CuAl2-type FeGe2 was studied in PBEsol with spin-orbit coupling in second variation, where its orbital moment of the most magnetic atom in PBEsol equals 0.051 μB. Within PBEsol with spin-orbit coupling in second variation, CrO(PO4) in #85 (remark: hardly tested for such a crystal) is found to have an orbital moment of the most magnetic atom in PBEsol of -0.013 μB.